formula; system; functional; remark; result
monoclinic ZrO2(001) with a bridging hydroxyl coverage of 7.5 OH/nm²; reaction O-H* + SiMe3(NMe2) → O-SiMe3* + HNMe2 (first ligand exchange), 1.07 nm² surface cell; HSE06-D3(BJ)//r2SCAN+rVV10; r2SCAN+rVV10 missed its lab check on barriers; "E_a (relative to the adsorbed state) 0.75 eV; ΔE_TS with reactants at infinite separation as reference -0.31 eV; reverse reaction barrier relative to the adsorbed product state 1.33 eV; effective energy barrier including the desorption step (largest climb from any state to any later state) 0.75 eV"
H:Si0.5Ge0.5(100)-(2×1) with both atoms of every dimer singly H-terminated; "surface Si atom (bonded to H, Si and Ge, and to Cl of the adsorbate; level with the adsorbate-free surface's top heavy atom) beside reacted GeCl4 (split into Cl3Ge (on Ge) and Cl (on Si)), surface coverage 0.82 nm⁻²"; r2SCAN ΔSCF on r2SCAN+rVV10 geometries; "its lab check passed, but had no case like this; one random arrangement of the alloy; other products may be lower"; "Si 2p3/2 BE (vs. E_vac of the adsorbate-free surface, one-point calibration to experiment) 105.00 eV; Si 2p3/2 relative binding energy (substrate line set to zero) 1.04 eV; Si 2p3/2 CLS in the initial-state approximation, relative to the substrate peak 0.55 eV; final-state relaxation term in BE(Si 2p3/2) − BE(substrate Si 2p3/2) 0.49 eV"